* NaAuCdSiS2Se2 (space group P1): DFT (PBEsol) calculated band gap 1.40 eV
* perovskite bismuth indate (space group Pna21): DFT (r2SCAN) (remark: without LO-TO splitting) highest-frequency Γ mode without LO–TO splitting 595 cm⁻¹
* cesium niobate (space group R3m), on the lattice of TlNbO3: MACE-MPA-0 (machine-learned potential) lowest zone-centre optic mode frequency (negative when imaginary) 161.8 cm⁻¹
* Mg2ScTaO6 (space group R3), -0.75% biaxial strain in the (0001) plane: r²SCAN+rVV10 volume per atom 10.8 Å3/atom
* Ti4Zn (space group I4/mmm), -1.2% biaxial strain in the (100) plane: DFT (r2SCAN) lowest zone-centre optic mode frequency (negative when imaginary) 124.0 cm⁻¹
* aluminum monotelluride (space group Fm-3m): hybrid DFT (HSE06) (remark: without LO-TO splitting) highest-frequency Γ mode without LO–TO splitting 133 cm⁻¹
* BaSrPt (space group I4mm): DFT (r2SCAN) (remark: doubtful: two programs disagree under PBEsol) directionally averaged bare plasma frequency 2.321 eV, in-plane Drude plasma frequency 2.237 eV, ρ_0λ averaged over transport directions 36.45 10⁻¹⁶ Ω m², basal-plane ρλ 34.77 10⁻¹⁶ Ω m²
* NaLiTa2S4 (space group P-3m1), -1% biaxial strain in the (0001) plane: PET-OMAD-S (machine-learned potential) energy relative to the unstrained structure 2.315 meV/atom, avg. in-plane stress (+ = tension) -2.294 GPa
* ordered In0.5Ga0.5Sb (space group P-4m2), 4 + 4 superlattice: hybrid DFT (HSE06) calculated band gap 0.37 eV [observed: In0.5Ga0.5Sb (alloy, F-43m): band gap = 0.34 eV]
* RhSbS (space group P213): DFT (PBEsol) lowest zone-centre optic mode frequency (negative when imaginary) 107.6 cm⁻¹, isotropic average of the lattice thermal conductivity tensor at room temperature 23.84 W/(m K), average κ_L at room temperature (isotopically pure) 24.18 W/(m K)
* Rb4SSe (space group P4/mmm): DFT-LDA formation energy per atom -1.12 eV/atom
* Ag4Cl3Br (space group I-42m), -1.5% uniaxial strain along [001]: MACE-MPA-0 (machine-learned potential) energy relative to the unstrained structure 0.060 meV/atom, uniaxial stress (+ tensile, − compressive) -0.043 GPa
* Pb2ZnO2Br2 (space group C2/m): r²SCAN+rVV10 volume per atom 21.2 Å3/atom
* InGa2AlN2As2 (space group Pm): DFT (r2SCAN) volume per atom 17.3 Å3/atom
* Mo2Sn3Sb (space group Fmm2): DFT (r2SCAN) lowest zone-centre optic mode frequency (negative when imaginary) 107.7 cm⁻¹
* In2GaP3 (space group P3m1), -1.5% biaxial strain in the (0001) plane: DFT (PBEsol) lowest zone-centre optic mode frequency (negative when imaginary) 46.44 cm⁻¹, isotropic average of the lattice thermal conductivity tensor at room temperature 32.70 W/(m K), in-plane (⊥ c) lattice thermal conductivity at room temperature 33.45 W/(m K), lattice thermal conductivity parallel to c (300 K) 31.21 W/(m K), average κ_L at room temperature (isotopically pure) 33.36 W/(m K)
* rubidium hexachlorotitanate (space group P-3m1): hybrid DFT (HSE06) calculated min. direct gap 3.440 eV
* ordered In0.75Ga0.25Te (space group Cmcm): DFT (PBEsol) (remark: without LO-TO splitting) highest-frequency Γ mode without LO–TO splitting 201 cm⁻¹
* Ca2Rh3As (space group R-3m), +1% biaxial strain in the (0001) plane: DFT (PBEsol) (remark: without LO-TO splitting) highest-frequency Γ mode without LO–TO splitting 268 cm⁻¹
* BaNi2Si2N (space group I4/mmm): vdW-DF3-opt2 density of states within about 0.2 eV of the Fermi energy 0.441 states/eV per atom, arithmetic mean of the Voigt and Reuss shear moduli 52.60 GPa, Hill-averaged Young's modulus 138.1 GPa, elastic stiffness coefficient c11 168.6 GPa, elastic stiffness coefficient c12 85.37 GPa, elastic stiffness coefficient c13 94.78 GPa
* Ti5Rh (space group P4/mmm): rSCAN density of states within about 0.2 eV of the Fermi energy 1.157 states/eV per atom
* RhPt4Al5 (space group P4/m): TM formation energy per atom -0.92 eV/atom
* ZrNb3C3 (space group R3m), at 4.5 GPa: PET-OMat-S (machine-learned potential) volume per atom 12.9 Å3/atom
* In2Ga2Sb3As (space group C2): PET-MAD-S 1.6 (machine-learned potential) volume per atom 30.1 Å3/atom